Simulation summary

compound; symmetry; system; theory; remark; result
Ge(110), with one F on each top Ge atom; -; "etch step (*Ge)(*GeF)GeF2 + H(g) → (*Ge)GeHF2 + *GeF• (H• breaking the Ge-Ge chain bond; once the site has reacted with 1 F2), 1.36 nm² cell"; HSE06-D3(BJ)//r²SCAN+rVV10 with a ωB97M-V cluster correction; not checked against measurements; reaction energy referenced to the separated reactants -1.52 eV
diffusion of the Cu vacancy along the coincidence interface of Al-terminated θ-CuAl2(001) with two sheets of graphene; -; supercell with 3:20 surface unit cells, rotation angle 15°, in-plane strains in graphene of 3.5% and -0.4%; r²SCAN+rVV10; "the same calculation in r2SCAN missed its lab check; an idealized interface"; "[010] migration barrier 0.66 eV; [-100] migration barrier 0.66 eV; minimum migration barrier over directions, relative to the bulk value -0.18 eV; migration barrier in the easiest direction minus the bulk's, plus the segregation energy -0.04 eV"
exchange reaction ReF₆(g) + AlH(CH₃)₂(g) → ReHF₅(g) + Al(CH₃)₂F(g); -; -; r²SCAN-D4//ωB97X-D3(BJ); "not checked against measurements; strong spin-orbit coupling is left out"; transition-state enthalpy at 298 K relative to the separated reactants, doublet path, step 2 of 2 -123.9 kJ mol⁻¹
amorphous InGaZnO_x (In/Ga/Zn molar ratio 5/1/3); -; "In atom (bonded to 5 O; 3.99 Å from the defect) (the higher in coupling of 2 such) at an O vacancy holding two H (charge 0; as two H on metals; the missing O was bonded to 2 In and 2 Zn; nearest metals In at 2.1 Å, Zn at 2.3 Å, In at 2.4 Å, Zn at 2.6 Å and Zn at 3.7 Å)"; r²SCAN; "such values missed their lab check, which had only other elements; a learned potential made the glass; the sign means little, as η is near 1"; "C_Q (e²qQ/h) of ¹¹⁵In 223 MHz; EFG tensor asymmetry 0.94"
bare θ-TaN(0001), ending in Ta; -; ordered monolayer of the phosphonic acid C4H11O3P (R-PO(OH)2 → RPO3H* + ½ H2, R = butyl), 3.36 molecules per nm², 1 per cell; r²SCAN+rVV10 on rev-vdW-DF2 geometries; not checked against measurements; surface work function prior to functionalisation 5.24 eV
aqueous-phase [Hf(C₂H₃O₂)₂(H₂O)₄]2+; -; "dodecahedral, singlet, ligand bound by 4 carboxyl O; ligand, in any protonation state: acetate"; B3LYP-D4/C-PCM with no outer waters; -; "oxygen–hydrogen bond length for the most positive hydrogen 0.972 Å; zero-point energy 524.9 kJ mol⁻¹; number of atoms directly bonded to the hafnium atom 8"
CH₃* on Al/Cu-terminated η2-CuAl(001) (b < c < a); -; surface cell area 1.23 nm²; optB88-vdW//rev-vdW-DF2; "not checked against measurements; the surface itself rearranges; at best metastable in rev-vdW-DF2; may be far too high, as forms that rebuild the surface were set aside"; ΔE_ads per adsorbate (mean, 10.6 nm^-2, negative = exothermic) -1.79 eV
A-La₂O₃; -; Co on the La site, charge -1, spin 3/2, about C3v symmetry, nucleus: La with 8 O at 2.35 to 3.24 Å, 5.32 Å from the atom with the most spin; HSE06; "hardly checked against measurements for such a metal; the isotropic part lacks core polarization"; "eigenvalue of the ¹³⁹La hyperfine interaction tensor with the smallest absolute value 0.84 MHz; ¹³⁹La A-tensor principal component (intermediate in magnitude) 0.84 MHz; lanthanum-139 principal hyperfine constant Azz (largest in magnitude) 1.89 MHz"
β-Ga₂O₃; C2/m; complex formed by Be on the Ga site and Fe on the Ga site, charge -1, spin 5/2, on the Ga site with 4 O at a mean 1.84 Å and the Ga site with 6 O at a mean 2.00 Å, about C1 symmetry, nucleus: Be with 4 O at 1.65 to 1.81 Å, part of the defect, 3.17 Å from the atom with the most spin; HSE06; -; p-projected spin magnetization within the atom's PAW sphere 0.003 electrons
Mo(CH₂CHCHCH₂)₃* dissociation into Mo(CH₂CHCHCH₂)₂* and CH₂CHCHCH₂* on Mo(110); -; -; harmonic transition-state theory on optB88-vdW//rev-vdW-DF2; "the same calculation in rev-vdW-DF2 missed its lab check on barriers; the barrier may be far too high, as the path may not begin at the reactant's lowest pose; no saddle, as the path falls straight to the products"; "200 °C forward rate constant, log10(k/s⁻¹) -0.7; 300 °C forward rate constant, log10(k/s⁻¹) 1.6; 400 °C forward rate constant, log10(k/s⁻¹) 3.2"
an Al vacancy near the interface of Si3N4 on the polar faces of Al0.25Ga0.75N; -; 5.8 Å into the Al0.25Ga0.75N from interface 1, the metal face, (0001), of Al0.25Ga0.75N against Si3N4, at a site bonded to 4 N; HSE06; "one site in one model; this method missed its lab check"; isotropic HFCC (14N) of the atom with the largest spin population, charge state -2 33.9 MHz
adsorbed Al(CH₃)Cl₂ on Rh(100); -; -; optB88-vdW//rev-vdW-DF2; "the same calculation in rev-vdW-DF2 missed its lab check; some starts fell apart, so it may be short-lived"; "adsorption energy ΔE_ads (exothermic negative) -2.33 eV; ΔE_form (ref. Al(s), CH₄(g), HCl(g), H₂(g)) -4.11 eV"
amorphous In-Ga-Zn oxide (In:Ga:Zn = 2:1:3); -; "Ga atom (bonded to 4 O; 3.67 Å from the defect) at an O vacancy holding one H (charge +1; as H on metal; the missing O was bonded to 2 In and 2 Zn; nearest metals Zn at 2.0 Å, In at 2.3 Å, In at 2.3 Å, Zn at 3.0 Å and Zn at 3.1 Å)"; HSE06 on r²SCAN geometries; "such values missed their lab check; a learned potential made the glass"; ⁷¹Ga C_Q -9.2 MHz
amorphous indium zinc oxide with an atomic In:Zn ratio of 5:1; -; "O atom (bonded to 3 In; 3.76 Å from the defect) at interstitial H (charge +1; as a hydroxyl; nearest metals In at 2.6 Å, In at 2.8 Å, In at 2.9 Å, In at 2.9 Å and In at 3.1 Å)"; HSE06 on r²SCAN geometries; "such values missed their lab check; a learned potential made the glass"; ¹⁷O C_Q 5.09 MHz
Cl diffusion along the coincidence interface of Cu(111) with C-terminated 3C-SiC(-1-1-1); -; 13:9 coincidence cell, rotation angle 13.9°, SiC strained by -1.4% and -1.4%; RPBE; "the same calculation in r2SCAN missed its lab check; an idealized interface"; "E(substitutional Cl) − E(most stable Cl state there) 0.25 eV; energy of the Cl_Cu–v_Cu pair above the most favourable Cl configuration there 0.00 eV"
ZrC; Fm-3m; Pt migration by the vacancy mechanism, on Zr's site, paired with a vacancy of Zr; r²SCAN; -; "Q_Bader(Pt), lowest-energy state -0.36 e; μ(Pt) in the lowest-energy state 0 μ_B; ΔV_rel (ground state) -7.5 Å³; shortest Pt–C interatomic distance in the most stable configuration 2.23 Å"
cadmium-doped wurtzite ZnO (25% of cation sites); -; biaxially strained (-3%) (0001) film, single Zn₃₆Cd₁₂O₄₈ SQS, coherent polarization reversal through the layered hexagonal phase; GGA-PBEsol; not checked against measurements; "activation barrier for ferroelectric switching 322.8 meV per formula unit; E_reversed − E_initial (dopants fixed in place) 0.8 meV per formula unit; half the switched polarization along c 93.3 μC cm⁻²"
Al(CH3)3 adsorbed on Al-terminated θ-CuAl2(001) precovered with 6.8 I per nm²; -; 1.46 nm² cell; rev-vdW-DF2; the surface itself rearranges; intra-adsorbate Al–C bond length 1.98 Å
WSi2; -; step along [001] on the (110) surface, C11b structure, unreconstructed, one layer high, from the vicinal (320) surface with terraces 11.3 Å wide; GGA-PBEsol; -; "reduction in step energy per period due to relaxation 154 meV; number of missing neighbors within 3.13 Å per step period, in excess of those of the terraces 6; repeat distance along the step 7.82 Å; h_step 2.27 Å"
Al(CH₃)₃* dissociating to Al(CH₃)₂* + CH₃* on Al/Ni-terminated NiAl(110) carrying 1.2 preadsorbed iPr-dad per square nanometre; -; 1.64 nm² cell, iPr-dad: 1,4-diisopropyl-1,4-diazabutadiene; r²SCAN+rVV10//rev-vdW-DF2; "the same calculation in rev-vdW-DF2 missed its lab check on clean surfaces' barriers; the clean surface's cell may differ in width"; transition-state destabilization relative to the clean surface, both energies referenced to the gas (positive = less stable) -0.05 eV
unmodified cobalt (0001); -; ordered monolayer of the carboxylic acid C19H38O2 (R-COOH → RCOO* + ½ H2, R = octadecyl); BEEF-vdW on rev-vdW-DF2 geometries; this kind of calculation missed its lab check; packing density with the lowest energy per molecule among 3.81, 4.76 and 5.44 3.81 molecules/nm²
zircon-type ZrSiO₄; -; complex formed by F on the O site and interstitial H, charge +1, spin 1/2, about C1 symmetry, nucleus: O with 1 Si at 1.61 Å and 2 Zr at 2.21 to 2.23 Å, 2.21 Å from the atom with the most spin; HSE06; this charge is never the stable one; "isotropic part of the ¹⁷O hyperfine tensor 2.68 MHz; anisotropic ¹⁷O hyperfine coupling constant b (A∥ = a + 2b) -1.99 MHz; ∫(ρ↑ − ρ↓) dV over the atom's Voronoi cell 0.039 electrons; p-projected spin magnetization within the atom's PAW sphere 0.003 electrons"
silicon-rich a-SiN:H ([H] = 13 at.%, cell composition Si₅₂N₅₆H₁₆); -; reaction Si-Si + H2 → Si-H + H-Si of one molecule with one Si-Si bond, for cleavage of one 2.26 Å bond chosen for its low TS energy, with attack on Si bound to 3 N and 1 Si, the leaving-group Si joined to 3 N and 1 Si at 96°, 109° and 122° to the cleaved bond; rev-vdW-DF2 on r²SCAN+rVV10 geometries; "not checked against measurements; the glass is a bond-switching model"; insertion energy of the intact molecule from the gas phase to a site beside the bond in the empty glass -0.16 eV
orthorhombic MgZnO₂; Pmc2₁; W on the Zn site, alloy with an ordered atomic arrangement; DD-RSH-CAM; "spin-orbit coupling matters here, and is left out; less sure for a partly filled d or f shell; the host's gap may be too wide"; "E(1+/0) - E_VBM 5.54 eV; donor ionization energy (1+/0) 0.19 eV"